First-principles data

GGA-PBE run on CuAu-ordered AlGaN2 (remark: doubtful: it includes the strain energy of another functional's geometry) finished: ΔH_mix relative to GaN (F-43m) and AlN (F-43m) = 1.913 meV/atom